Calculations on vapor-phase ZnCl(OSiH3) splitting into neutral ZnCl and SiH3O fragments with PBE0-D3(BJ)//ωB97X-D3(BJ) (remark: not checked against measurements) yield a bond dissociation energy at 0 K of 4.17 eV.
With r2SCAN, we obtain for an O atom (bonded to 1 In and 3 Zn; to 1 In, 1 Ga and 2 Zn without the defect; 3.99 Å from the defect) at interstitial H (charge -1; as a hydroxyl; nearest metals Ga at 2.4 Å, Zn at 2.5 Å, Ga at 2.7 Å, In at 2.9 Å and Zn at 3.0 Å) in low-density a-InGaZnO4 (ρ = 5.53 g/cm³) (remark: not checked against measurements; a learned potential made the glass; metals trap two of the electrons, and in HSE06 such forms are almost never as stable as charge +1; includes a lasting rearrangement of the glass; without the cell's charged background, about 0.2 eV higher per unit of positive charge; with the core hole its sign may differ) an initial-state O 1s binding-energy shift (relative to its element's mean in the defect-free film) of -1.14 eV and an initial-state O 1s binding-energy shift (relative to the same atom without the defect) of -0.99 eV.
With transition-state theory on optB88-vdW//r2SCAN+rVV10, we obtain for bis(ethylbenzene)molybdenum adsorbed on a full inhibitor layer of ethanol (bound by EtOH → C2H5O* + ½ H2; 6.7 per nm²) on W (110), bare (supercell area 1.48 nm², p_gas = 10 Pa) (remark: not checked against measurements; with estimated vibrations) a log10 of the equilibrium fractional coverage by the intact molecule, ignoring reactions (250 °C) of -6.3.
With RPBE-D3//r2SCAN+rVV10, we obtain for HCOOH adsorbed on hydroxylated bixbyite Y2O3(111), with 3.1 bridging OH per nm² (coverage 0.52 per nm², intact) (remark: not checked against measurements; at best metastable, as a reacted form is lower in r2SCAN+rVV10) an adsorption energy (negative if bound) of -0.91 eV.
Calculations on a Ga DB backed by three N atoms near the interface of Si3N4 with the polar faces of Al0.25Ga0.75N (0.6 Å into the Al0.25Ga0.75N from interface 1, the metal face, (0001), of Al0.25Ga0.75N against Si3N4, total charge 0, reaction: among the atoms of Ga• + HF, a step that breaks Al-H and N-H and forms H-H) with HISS (remark: one path at one site in one model; a more direct path may be much lower; a carrier stays in the bands, so the reacting atoms have another charge; not checked against measurements) yield a forward barrier of 1.08 eV and a reverse barrier of 0.13 eV.
With r2SCAN (VASP), we obtain for hafnium substituting for silicon at a (0001) quadruple Shockley-type stacking fault, (4,4) in Zhdanov notation, in SiC [#186] (4H, Zhdanov sequence towards the Si face, q = 0) (remark: not checked against measurements) a segregation energy (on the site nearest the fault plane, negative if bound, from the bulk's cubic site) of 0.225 eV and a segregation energy (on the lowest site near the fault, negative if bound, from the bulk's cubic site) of 0.010 eV.
With optB88-vdW//rev-vdW-DF2, we obtain for Ru(CH2C(CH)CH2) adsorbed on Al-terminated RuAl(100) precovered with 1.9 tmm per nm² (1.07 nm² cell, tmm: trimethylenemethane) (remark: the same calculation in rev-vdW-DF2 missed its lab check on clean surfaces) a formation energy (against Ru(s), CH4(g) and H2(g)) of 4.57 eV and a change in adsorption energy from the clean surface (positive if weaker) of -0.15 eV.
With LDA on r2SCAN+rVV10 geometries, we obtain for the short-circuited W(110)/Pca2_1-Hf0.5Zr0.5O2(001)/W(110) heterostructure (8 cation layers thick, ordered alloy under -1% biaxial strain, bcc W strained to match the film, abrupt interfaces, single domain, polarization relative to cubic fluorite) (remark: the same calculation in HSE06 missed its lab check) an electron barrier (interface that the polarization points away from) of 1.37 eV, an electron barrier (interface that the polarization points toward) of 1.56 eV, a hole barrier (interface that the polarization points away from) of 2.64 eV and a hole barrier (interface that the polarization points toward) of 2.45 eV.
With PBEsol, we obtain for wz-Al0.83Sc0.17N with a cation-site In concentration of 2.08% (0 GPa, Al39Sc8InN48 quasirandom supercell, single configuration, one polar domain) (remark: not checked against measurements) a piezoelectric constant e33 of 1.97 C/m², a piezoelectric constant e31 of -0.70 C/m², a piezoelectric constant e15 of -0.32 C/m² and a piezoelectric constant e31,f of a clamped film of -1.61 C/m².
Calculations on C adlayer on the Rh(111) surface (supercell area of 1.01 nm²) with rev-vdW-DF2 (remark: the surface itself rearranges) yield a mean formation energy per adsorbate (12.9 per nm², against CH4(g) and H2(g)) of 2.62 eV.
Calculations on the surface reaction CH3C(O)NCH2_ads → CH3C(O)NCH_ads + H_ads on single-crystal Ru(0001) with harmonic transition-state theory on optB88-vdW//rev-vdW-DF2 (remark: the same calculation in rev-vdW-DF2 missed its lab check on barriers) yield a log10 of the forward rate constant in s⁻¹ (200 °C) of 8.2, a log10 of the forward rate constant in s⁻¹ (300 °C) of 9.1, a log10 of the forward rate constant in s⁻¹ (400 °C) of 9.7, a log10 of the backward rate constant in s⁻¹ (300 °C, per site at unit coverages) of 8.5 and a log10 of the reaction probability per collision from the gas (300 °C) of 0.0.
Calculations on the (001) surface of Rh2Si [Pnma] (outer planes as cut: Rh/Si/Rh/Rh at depths of 0.0/0.3/0.9/1.7 Å, axes: 5.5 × 3.9 × 7.4 Å) with optB88-vdW//rev-vdW-DF2 (remark: not checked against measurements) yield a work function of 5.0 eV.
Calculations on the gas-phase oxidative-addition pathway from CuCl + H2O to CuH(OH)Cl with ωB97M-V//ωB97X-D3(BJ) (remark: this method missed its lab check on activation energies) yield an activation enthalpy at 298 K (from separated reactants, triplet path) of 293.4 kJ/mol.
With ωB97M(2)//PBE0-D3(BJ), we obtain for the gas-phase reaction GeI4 + H2O → GeI3(OH) + HI (remark: not checked against measurements) a reaction enthalpy at 298 K of 47.0 kJ/mol.
With RPBE, we obtain for the CsCl-type RuAl(110) / about 10 Å of melt-quenched Ta2N / CsCl-type RuAl(110) junction (best of 3 small samples by total energy, bottom/middle/top order, close-packed rows ∥ close-packed rows) (remark: the same calculation in r2SCAN missed its lab check; a learned potential made the glass; the film has at least partly crystallized) a rigid work of separation (at the weakest rigid cut) of 3.56 J/m², a relaxed work of separation (at the weakest rigid cut) of 3.41 J/m², a rigid work of separation (between the lower RuAl and the Ta2N) of 4.70 J/m² and a rigid work of separation (between the Ta2N and the upper RuAl) of 4.25 J/m².
Calculations on tetrakis(dimethylamido)hafnium adsorbed on a full inhibitor layer of butanal (bound by butanal + H* → C4H9O*; 3.0 per nm²) on hydroxylated monoclinic ZrO2(-111), with 4.5 bridging OH per nm² (1.33 nm² cell) with transition-state theory on HSE06-D3(BJ)//r2SCAN+rVV10 (remark: not checked against measurements; with estimated vibrations) yield a Arrhenius activation energy of molecular desorption (250 °C) of 0.74 eV, a log10 of the rate constant of molecular desorption in s⁻¹ (150 °C) of 10.2, a log10 of the rate constant of molecular desorption in s⁻¹ (250 °C) of 11.9 and a log10 of the rate constant of molecular desorption in s⁻¹ (350 °C) of 13.1.
Calculations on the gas-phase reaction SiCl3CH3 → SiCl2CH2 + HCl with ωB97M-V//PBE0-D3(BJ) yield a reaction enthalpy at 298 K of 345.3 kJ/mol.
Calculations on wz-AlN with a cation-site In concentration of 8.33% (-3% biaxially strained (0001) film, disorder represented by a single Al44In4N48 SQS, concerted polarization flip through the flat-layered hexagonal structure) with PBEsol (remark: not checked against measurements) yield a switching barrier of 694.7 meV per formula unit, an energy of the reversed state relative to the start, with the dopants left in place of 0.0 meV per formula unit and a spontaneous polarization (half the charge switched along c) of 146.6 μC/cm².
With HSE06 (partly with r2SCAN force constants) + T-matrix and Boltzmann transport, we obtain for Se on Ge's site in diamond-cubic Ge [Fd-3m] (neutral, 1e20 defects/cm³) (remark: the same calculation in r2SCAN missed its lab check; rough, as its electronic state depends on the k-points; the force constants are rough) a reduction of the lattice thermal conductivity at 300 K of 43 % and an added thermal resistivity at 300 K of 11 m K/kW.
Calculations on LiTaO3 [#161] (LiNbO3-type crystal, [-1100] shear loading on (0001), cell otherwise free to relax) with r2SCAN (remark: not checked against measurements; approximate; only a few wavevectors were tested) yield a true stress at the first instability (an elastic one) of 13.3 GPa and an engineering shear strain at the first instability of 16.1 %.
With PBEsol on r2SCAN geometries, we obtain for Te on Cu's site at the top of the slip by 1/2[1-10] on (110) in Cu [Fm-3m] (remark: not checked against measurements) a segregation energy (on the site nearest the fault plane, negative if bound) of -0.397 eV.
Calculations on the aqueous cleavage of the Si-O bond of Si(C3H7)(OH)2-OSiH3 (a cluster model of a low-k film or a silane's monolayer) by water (helped by H3PO4) (3 further explicit waters, etchant at 1 mol/L, an alternative to the lowest path found, direct path with no adduct) with LC-ωPBE-D3(BJ)/SMD//B3LYP-D4 (remark: this method missed its lab check) yield a Gibbs energy barrier at 25 °C (largest rise from the reactants or any minimum reached first) of 98.7 kJ/mol.
With r2SCAN+rVV10, we obtain for Ba:HfO2 in the antipolar Pbca phase, 3.12 cation% Ba, with compensating V_O on 1.56% of O sites (epitaxially strained to the (111) plane of the polar phase at +1% biaxial strain, in its own lowest-energy orientation, single Hf31BaO63 SQS) an effective coordination number of Ba of 7.4, a mean bond length of Ba of 2.625 Å, an effective coordination number of Hf of 6.7, a mean bond length of Hf of 2.138 Å, an effective coordination number of O of 3.3 and a mean bond length of O of 2.137 Å.
Calculations on Zn_i in WO3 [#14] (μi = μi(pure element) for every species) with rev-vdW-DF2 with HSE06 band edges (remark: a lower state may be missing; not checked against measurements) yield a formation energy with Fermi level in mid gap of -2.88 eV and a most stable charge with Fermi level in mid gap of 2 e.